binary-encounter-Bethe (BEB) theory on G0W0 levels//ωB97X-D3(BJ) run on gaseous Sn(GeH3)Cl3, name: trichloro(germyl)tin (remark: this method missed its lab check) finished: maximum total electron ionization cross section σ_max = 18.6 Å²
binary-encounter-Bethe (BEB) theory on Hartree-Fock orbitals with an ωB97M-V threshold run on gaseous Te2, name: ditellurium (remark: this method missed its lab check; its ionization threshold is unsure) finished: maximum total electron ionization cross section σ_max = 11.4 Å²
binary-encounter-Bethe (BEB) theory on G0W0 levels//ωB97X-D3(BJ) run on gaseous HfCp2(OMe), name: bis(cyclopentadienyl)(methoxo)hafnium (remark: not checked against measurements) finished: maximum total electron ionization cross section σ_max = 35.2 Å², peak position of the electron-impact ionization cross section = 70 eV
binary-encounter-Bethe (BEB) theory on Hartree-Fock orbitals with an ωB97M-V threshold run on gaseous In(SH), name: (sulfanyl)indium (remark: this method missed its lab check) finished: maximum total electron ionization cross section σ_max = 8.78 Å²
binary-encounter-Bethe (BEB) theory on G0W0 levels//ωB97X-D3(BJ) run on gaseous Hf(CH2tBu)Cl3, name: trichloro(neopentyl)hafnium (remark: not checked against measurements) finished: maximum total electron ionization cross section σ_max = 28.8 Å², peak position of the electron-impact ionization cross section = 70 eV
binary-encounter-Bethe (BEB) theory on G0W0 levels//ωB97X-D3(BJ) run on gaseous PdCl2(PMe3), name: dichloro(trimethylphosphine)palladium (remark: not checked against measurements) finished: maximum total electron ionization cross section σ_max = 26.6 Å², peak position of the electron-impact ionization cross section = 71 eV
binary-encounter-Bethe (BEB) theory on G0W0 levels//ωB97X-D3(BJ) run on gaseous CH2F, name: fluoromethyl radical (remark: this method missed its lab check) finished: maximum total electron ionization cross section σ_max = 3.83 Å²
binary-encounter-Bethe (BEB) theory on G0W0 levels//ωB97X-D3(BJ) run on gaseous GeH2(NMe2)2, name: bis(dimethylamino)germane (remark: this method missed its lab check) finished: maximum total electron ionization cross section σ_max = 21.6 Å²
binary-encounter-Bethe (BEB) theory on G0W0 levels//ωB97X-D3(BJ) run on gaseous HfF4(SMe2), name: (dimethyl sulfide)tetrafluorohafnium (remark: not checked against measurements) finished: maximum total electron ionization cross section σ_max = 17.5 Å², peak position of the electron-impact ionization cross section = 92 eV
binary-encounter-Bethe (BEB) theory on G0W0 levels//ωB97X-D3(BJ) run on gaseous Rh(CO)(PF3), name: carbonyl(trifluorophosphine)rhodium (remark: not checked against measurements) finished: maximum total electron ionization cross section σ_max = 15.9 Å², peak position of the electron-impact ionization cross section = 92 eV
binary-encounter-Bethe (BEB) theory on G0W0 levels//ωB97X-D3(BJ) run on gaseous PF4, name: phosphorus tetrafluoride (remark: this method missed its lab check) finished: maximum total electron ionization cross section σ_max = 7.07 Å²
binary-encounter-Bethe (BEB) theory on G0W0 levels//ωB97X-D3(BJ) run on gaseous TaFCl2, name: dichlorofluorotantalum (remark: not checked against measurements; a ground state's spin is unsure; spin-contaminated) finished: maximum total electron ionization cross section σ_max = 12.7 Å², peak position of the electron-impact ionization cross section = 72 eV